When In2SiTe (I-42d) (at 600 K) is calculated with r2SCAN+rVV10, the cubic-to-harmonic force ratio in percent at classical thermal displacements is 27, the four-phonon percentage of the total scattering rate of heat-carrying phonons is 31 and the percent of lattice heat conduction due to interband phonon tunneling is 4.

When FrCaH3 (Pm-3m) (at T = 300 K) is calculated with r2SCAN, the cubic-to-harmonic force ratio in percent at classical thermal displacements is 21, the four-phonon percentage of the total scattering rate of heat-carrying phonons is 8 and the percent of lattice heat conduction due to interband phonon tunneling is 4.

When BaBe2N2 (I4/mcm) (at T = 600 K) is calculated with r2SCAN, the cubic-to-harmonic force ratio in percent at classical thermal displacements is 20, the four-phonon percentage of the total scattering rate of heat-carrying phonons is 16 and the percent of lattice heat conduction due to interband phonon tunneling is 7.

When SrHf(BO3)2 (R-3) (at T = 300 K) is calculated with r2SCAN, the cubic-to-harmonic force ratio in percent at classical thermal displacements is 14, the four-phonon percentage of the total scattering rate of heat-carrying phonons is 8 and the percent of lattice heat conduction due to interband phonon tunneling is 5.

When Sr2P2Se6 (P21/c) (at T = 300 K) is calculated with r2SCAN+rVV10, the cubic-to-harmonic force ratio in percent at classical thermal displacements is 18, the four-phonon percentage of the total scattering rate of heat-carrying phonons is 7 and the percent of lattice heat conduction due to interband phonon tunneling is 11.

When BaCaMg2Si2 (P-3m1) (at T = 300 K) is calculated with r2SCAN, the cubic-to-harmonic force ratio in percent at classical thermal displacements is 17, the four-phonon percentage of the total scattering rate of heat-carrying phonons is 12 and the percent of lattice heat conduction due to interband phonon tunneling is 12.

We ran r2SCAN on Sr3MgPtO6 (R-3c) (at T = 300 K) and found that its cubic-to-harmonic force ratio in percent at classical thermal displacements is 15, its four-phonon percentage of the total scattering rate of heat-carrying phonons is 5 and its percent of lattice heat conduction due to interband phonon tunneling is 8.

We ran r2SCAN on Ca2Sc2Si2O (I4/mmm) (at T = 300 K) and found that its cubic-to-harmonic force ratio in percent at classical thermal displacements is 14, its four-phonon percentage of the total scattering rate of heat-carrying phonons is 7 and its percent of lattice heat conduction due to interband phonon tunneling is 2.

We ran r2SCAN on clinopyroxene ZnSiO3 (C2/c) (at T = 600 K) and found that its cubic-to-harmonic force ratio in percent at classical thermal displacements is 19, its four-phonon percentage of the total scattering rate of heat-carrying phonons is 25 and its percent of lattice heat conduction due to interband phonon tunneling is 37.

We ran r2SCAN on Ge3N4 (P31c) (at 600 K) and found that its cubic-to-harmonic force ratio in percent at classical thermal displacements is 18, its four-phonon percentage of the total scattering rate of heat-carrying phonons is 7 and its percent of lattice heat conduction due to interband phonon tunneling is 3.

When B19 VPt (Pmma) (at 600 K) is calculated with r2SCAN, the cubic-to-harmonic force ratio in percent at classical thermal displacements is 20, the four-phonon percentage of the total scattering rate of heat-carrying phonons is 10 and the percent of lattice heat conduction due to interband phonon tunneling is 1.

We ran r2SCAN+U on MgNiGe2O6 (C2/c) (at T = 600 K) and found that its cubic-to-harmonic force ratio in percent at classical thermal displacements is 22, its four-phonon percentage of the total scattering rate of heat-carrying phonons is 10 and its percent of lattice heat conduction due to interband phonon tunneling is 18.